DFT (LDA) gives Ca2SnS3O in Pmc21 a mean electron mass of 0.28 m_e.
rev-vdW-DF2 predicts that Sb₅As₃Se₁₂ in Pm has a mean electron mass of 0.32 m_e.
HISS gives In₃SeF₇ in P3m1 a mean electron mass of 0.56 m_e.
AM05 predicts that CsTiSeS₂ in P1̄ has a mean electron mass of 1.30 m_e.
DFT-r2SCAN gives Sn₂Pb₂GeSTe₄ in Imm2 (remark: doubtful) a mean electron mass of 0.17 m_e.
DFT-r2SCAN gives Ni6ZnCdO14 in R3 (remark: doubtful) a mean electron mass of 1.62 m_e.
r2SCAN+D3(BJ) gives Mo₃S₃SeTe₂ in Cm a mean electron mass of 0.76 m_e.
DFT-HSE06 predicts that Cs2Rb2OAt2 in I4/mmm has a mean electron mass of 0.31 m_e.
SCAN+rVV10 predicts that Cr2AsPS8 in Cm (remark: doubtful) has a mean electron mass of 0.57 m_e.
PBEsol+D3(BJ) gives a 2D form of Ag₂TeCl₆ in R3̄ (1 layer thick) a mean electron mass of 0.97 m_e.
DFT-r2SCAN predicts that SrGeF₆ in R3̄m has a mean electron mass of 0.60 m_e.
TASK gives K₂Li₃AgV₂O₈ in P4̄ a mean electron mass of 2.78 m_e.
DFT-r2SCAN gives Zr₂Pd₂InSb in I4̄2d (remark: doubtful) a mean electron mass of 0.56 m_e.
HISS predicts that a 2D form of Au₂BrI in P4₂cm (N = 2 layers) has a mean electron mass of 0.95 m_e.
DFT (LDA) predicts that MgSeO₄ in I4̄ has a mean electron mass of 0.65 m_e.
LDA+U gives Sn₂NiF₆ in P3̄ a mean electron mass of 1.65 m_e.
OFR2 predicts that Ta3NbN4O4 in C2 has a mean electron mass of 0.38 m_e.
DFT-r2SCAN gives CdHgZn6Te3Se5 in Cm a mean electron mass of 0.10 m_e.
TASK predicts that WSSe in Pm has a mean electron mass of 0.53 m_e.
DFT-r2SCAN gives Sr₅CaHfO₈ in Immm a mean electron mass of 0.51 m_e.
DFT-r2SCAN predicts that Y₃As₂PO₁₂ in C222 has a mean electron mass of 0.67 m_e.
TM gives RbPtO₆I in P312 (remark: doubtful) a mean electron mass of 2.05 m_e.
HISS gives a 2D form of Mg₂MnCl₆ in C2/m (1 layer thick) a mean electron mass of 1.13 m_e.
HLE17 gives Hf₂ZrTiSe₈ in C2/m (remark: doubtful) a mean electron mass of 0.68 m_e.
DFT-PBEsol gives K₃NbO₂S₂ in Fmm2 a mean electron mass of 1.16 m_e.
r2SCAN+rVV10 predicts that a 2D form of WMoS₃Te in Pm (1 layer thick) has a mean electron mass of 0.50 m_e.
DFT-r2SCAN gives Cd₄At₇Cl in P1 a mean electron mass of 0.25 m_e.
DFT-PBEsol predicts that Cs₃TlCd₂Ti₂O₈ in P4̄ has a mean electron mass of 0.69 m_e.
r2SCAN+rVV10 predicts that ZnSnSCl₂ in Cmcm has a mean electron mass of 0.64 m_e.
DFT-HSE06 gives InGa₂AlO₆ in R3̄ a mean electron mass of 0.29 m_e.
DFT (LDA) gives ZrW₂O₈ in P3̄m1 a mean electron mass of 0.73 m_e.
DFT-r2SCAN gives NaLi₇O₈ in Imm2 (remark: doubtful) a mean electron mass of 2.00 m_e.